Calculations on LuCdF5 (space group No. 148) with PBE0 yield a low-frequency dielectric constant of 12.7.
Calculations on Ba10HgPtV6O24 (space group P3) with r2SCAN+U yield a ΔHf of -2.87 eV per atom.
Calculations on Ag2TiO3 (space group No. 185) with r2SCAN+U yield a D_calc of 6.44 g/cm³ and an energy relative to competing phases of 0 meV/atom.
With DFT (r2SCAN), we obtain for Fe2GeS4 (space group Pnma) a D_calc of 3.96 g/cm³, an energy relative to competing phases of 42 meV/atom and a cohesive energy (E_coh) of 4.03 eV per atom.
With hybrid DFT (HSE06), we obtain for LiAgTiO3 (space group No. 15) a theoretical band gap Eg of 2.12 eV.
Calculations on In4Se (space group No. 87) with r2SCAN+rVV10, for the best-conducting or the mean polarisation yield a lowest plasmon energy ħω_p (highest-conductivity or averaged polarization) of 12.17 eV.
Calculations on Cu3TaTe4 (space group P-43m) (temperature: 300) with r2SCAN+rVV10 yield a maximum directional lattice thermal conductivity at 300 K from the Boltzmann transport equation with r2SCAN of 5.04 W/(m·K), a mean κ_lat at 300 K with no phonon–isotope scattering (r2SCAN phonon BTE) of 5.11 W/(m·K), a relative weight of four-phonon processes in the scattering of heat-conducting phonons at 300 K (r2SCAN Boltzmann transport) of 8.3 %, a MFP below which phonons contribute 50% of κ_lat at 300 K (r²SCAN, BTE) of 84.7 nm, a lattice contribution to the thermal conductivity along a at 300 K (Boltzmann transport, r2SCAN functional) of 5.04 W/(m·K) and a lattice thermal conductivity along the b axis at 300 K (BTE, r2SCAN) of 5.04 W/(m·K).
Calculations on PoTe (space group No. 164) with r2SCAN+rVV10 yield a ΔHf of -0.01 eV per atom.
With hybrid DFT (HSE06), we obtain for CsIn(TeO3)BrCl (space group P-1) (temperature: 300) a κL along c at 300 K (HSE06, phonon BTE) of 0.32 W/(m·K).
Calculations on Mg4Te3I2 (space group I-4m2) with r2SCAN+rVV10 with the gap of HSE06, with independent particles yield an optical constant k of the film at 193 nm of 1.81 and an index of refraction of the film at 193 nm of 2.15.
Calculations on Rb2PdAs2 (space group No. 63) with r2SCAN+rVV10 yield a magnetic moment per atom of 0.00 μB/atom.
With DFT (r2SCAN), we obtain for Al2SnO5 (space group No. 10) (temperature: 300, grain: 1) a κL along c at 300 K (r2SCAN-BTE) of 16.50 W/(m·K).
With hybrid DFT (HSE06), we obtain for PbMg2O4 (space group No. 55) a theoretical band gap Eg of 2.59 eV.
Calculations on CuV2O6 (space group P-1) with HSE06, on the structure from r2SCAN+U, of the electrons alone, at long wavelengths yield a double refraction of 0.154 and an index of refraction of 2.129.
With DFT (r2SCAN), we obtain for Ca2Pt6B (space group Fm-3m) a magnetic moment per atom of 0.00 μB/atom.
Calculations on VWTc2 (space group Fm-3m) with DFT (r2SCAN) yield a ΔHf of -0.23 eV per atom.
With DFT (r2SCAN), we obtain for V3Co2PN (space group No. 227) a shear modulus of 163 GPa and a Young modulus of 406 GPa.
With r2SCAN+rVV10, we obtain for Cs2ZnSnTe4 (space group No. 70) a shear modulus of 6 GPa and a Young modulus of 15 GPa.
Calculations on MgNi2Ga (space group No. 194) (treated as non-magnetic) with DFT (r2SCAN) yield a volume of 13.8 Å³ per atom.
Calculations on AuSbS2 (space group No. 15) with DFT (r2SCAN) yield an incompressibility of 11 GPa.
Calculations on the (0001) surface of MgHfAgB3 (space group P-3m1) with DFT (r2SCAN) yield a specific surface energy of 0.88 J m⁻².
With DFT (r2SCAN), we obtain for FeRuP8 (space group C2) a volume of 15.3 Å³ per atom.
Calculations on CaIn2As2Se2S2 (space group R-3m) with r2SCAN+rVV10 yield a D_calc of 4.54 g/cm³, an energy relative to competing phases of 67 meV/atom, a cohesive energy (E_coh) of 3.68 eV per atom and a density of states at the Fermi level of 0.07 per eV per atom.
Calculations on MgCd2Te3 (space group No. 9) with r2SCAN+rVV10 yield an incompressibility of 41 GPa.